Formula & Case & Functional & Remark & log₁₀ of the reaction probability per gas-surface collision at 300 °C, without blocking by the layer \\
\hline
elementary step *CH3CH2I → *CH2CH2I + *H on Rh(111) in the presence of 1.9 adsorbed MeCp per nm² & cell cross-section 1.57 nm^2 & harmonic transition-state theory on optB88-vdW//rev-vdW-DF2 & the same calculation in rev-vdW-DF2 missed its lab check on clean surfaces' barriers; any barrier to entering the layer is left out; only an estimate, as no saddle converged; may be too fast, as any rise to the separated fragments isn't counted; a reactant or product has no intact minimum; further bonds break past the saddle & -1.6 \\